Calculated properties

We ran r2SCAN+U on Cu₂ZnNiO₅ [#8] (remark: the magnetic order is undecided) and found that its magnetic moment is 0.06 μB per atom.
We ran PBEsol on AlTiMo₃N₆ [#182] and found that its logarithmically averaged phonon energy ħω_log is 36.1 meV, its London penetration depth λL in the clean limit is 106 nm, its superconducting coherence length in the clean limit is 18 nm, its superconducting gap anisotropy on the Fermi surface is 36 % and its λep⟨(ħω)²⟩ is 1513 meV².
We ran PET-MAD, harmonic, on a structure that the potential relaxed and DFT didn't on CoGeNS₂ [#31] and found that its lowest Γ-point optical phonon frequency from a machine-learned potential (negative if imaginary) is 78 cm⁻¹, its MLIP highest zone-center phonon frequency without the non-analytical correction is 732 cm⁻¹, its lowest vibrational wavenumber among modes that double the unit cell (machine-learned force field, negative when imaginary) is 43 cm⁻¹, its most negative phonon frequency (MLIP, 0 if no imaginary modes) is 0 cm⁻¹, its maximum phonon frequency (machine-learning potential) is 770 cm⁻¹ and its average phonon frequency from a machine-learning interatomic potential is 329 cm⁻¹.
We ran r2SCAN on SrRuO5 [P21/c] and found that its formation energy is -1.51 eV per atom.
We ran r2SCAN+rVV10 on molybdenum(VI) sulfide [#7] and found that its mean atomic volume is 19.9 Å³/atom.
We ran r2SCAN+rVV10 on Bi3GaTe6 [C2/m] and found that its calculated density is 7.03 g/cm3, its E_hull (compound itself excluded from the hull) is 13 meV/atom and its E_coh is 2.85 eV per atom.
We ran PET-MAD, harmonic, on a structure that the potential relaxed and DFT didn't on HfTi₂N₄ [#63] and found that its lowest Γ-point optical phonon frequency from a machine-learned potential (negative if imaginary) is 65 cm⁻¹, its MLIP highest zone-center phonon frequency without the non-analytical correction is 712 cm⁻¹, its lowest vibrational wavenumber among modes that double the unit cell (machine-learned force field, negative when imaginary) is 59 cm⁻¹, its most negative phonon frequency (MLIP, 0 if no imaginary modes) is 0 cm⁻¹, its maximum phonon frequency (machine-learning potential) is 735 cm⁻¹ and its average phonon frequency from a machine-learning interatomic potential is 394 cm⁻¹.
We ran r2SCAN on the (001) facet of MoB₂O₆ [#1] and found that its surface formation energy is 0.36 J/m².
We ran r2SCAN+U on Mg2WO5 [P-1] (no spin) and found that its calculated density is 6.06 g/cm3. As measured, Mg2WO5 (monoclinic) has a density of 5.6 g/cm³.
We ran r2SCAN on Ni₃Pd₅Ag [#107] and found that its calculated density is 10.87 g/cm3, its E_hull (compound itself excluded from the hull) is 29 meV/atom, its E_coh is 4.15 eV per atom and its density of states at the Fermi level is 0.94 per eV per atom.
When the (301) facet of aluminum orthoarsenate [#82] is calculated with r2SCAN+rVV10 (remark: may be polar), the surface formation energy is 1.34 J/m².
We ran BEEF-vdW on ZnAl₂SiN₄ [#31] (compare: mixture) and found that its formation energy calculated with the BEEF-vdW functional is -1.062 eV per atom, its standard deviation σ_BEEF of the formation energy E_f is 0.241 eV per atom, its ensemble error estimate for the energy with respect to the mixture of competing phases is 2 meV/atom and its ensemble probability of stability against decomposition into its competing phases is 100 %.
We ran r2SCAN on Fe₆WO₁₂ [#148] and found that its spin-spiral stabilization energy relative to the most stable collinear configuration is 4.9 meV per magnetic atom, its turn angle per unit length of the magnetic spiral is 291 ° per nm, its spin-spiral wavelength λ is 12 Å and its angle away from parallel or antiparallel alignment for the spiral's nearest rotating spins is 80 deg.
We ran r2SCAN on the (0001) surface of V6WO12 [R-3] and found that its IP is 5.05 eV.
When the (210) facet of TiCuSi [#62] is calculated with r2SCAN, the surface formation energy is 1.78 J/m².
When ZnMo₂O₆ [#150] is calculated with r2SCAN, the mean atomic volume is 10.7 Å³/atom.
We ran r2SCAN on Au2InSn2Si3 [Pmma] and found that its formation energy is 0.08 eV per atom.
When Ge5Te3 [P-3m1] is calculated with r2SCAN+rVV10, the calculated density is 5.81 g/cm3, the E_hull (compound itself excluded from the hull) is 72 meV/atom, the E_coh is 3.46 eV per atom and the density of states at the Fermi level is 0.33 per eV per atom.
We ran r2SCAN on SrGaS₃ [#5] and found that its calculated density is 3.52 g/cm3 and its E_coh is 4.09 eV per atom.
When Bi₂ZnZrO₆ [#7] is calculated with r2SCAN+rVV10, the mean atomic volume is 13.7 Å³/atom.
When ZrTi₃Cr₂Mn₆ [#156] is calculated with r2SCAN, the calculated density is 6.31 g/cm3, the E_hull (compound itself excluded from the hull) is 28 meV/atom, the E_coh is 3.93 eV per atom and the density of states at the Fermi level is 0.82 per eV per atom.
When Gd₂MoO₅ [#14] is calculated with r2SCAN, the calculated density is 7.07 g/cm3, the E_hull (compound itself excluded from the hull) is 149 meV/atom and the E_coh is 6.52 eV per atom.
We ran HSE06 on tin(II) oxide [#61] and found that its theoretical electronic band gap is 2.22 eV. Measurements on SnO (P4/nmm) find a band gap of 0.7 eV (indirect, optical absorption).
When copper dioxide [#58] is calculated with r2SCAN+U, the formation energy is -0.39 eV per atom.
We ran r2SCAN on Nb2MoO6 [P21/c] and found that its calculated density is 6.04 g/cm3 and its E_coh is 6.50 eV per atom.
When HgBeTe₂ [#84] is calculated with r2SCAN+rVV10, the mean atomic volume is 32.2 Å³/atom.
When orthorhombic perovskite lanthanum yttriate is calculated with Slack's formula on r2SCAN's elastic constants, the lattice thermal conductivity at 300 K from the Slack model is 5.1 W/(m K).
We ran r2SCAN+rVV10 on Mg(CF₄)₃(PF₆)₂ [#1] and found that its magnetic moment is 0.00 μB per atom.
When the (10-14) surface of magnesite (MgCO3) [R-3c] is calculated with r2SCAN+rVV10, the surface formation energy is 0.78 J/m².
We ran r2SCAN on Ba₈Mo₈O₂₃ [#123] and found that its mean atomic volume is 13.7 Å³/atom.
When Fe₇Pt₄Ga [#47] is calculated with r2SCAN, the shear modulus is 46 GPa and the elastic modulus is 129 GPa.
When GeIr₂O₇ [#136] is calculated with r2SCAN+rVV10 (remark: the magnetic order is undecided), the magnetic moment is 0.02 μB per atom.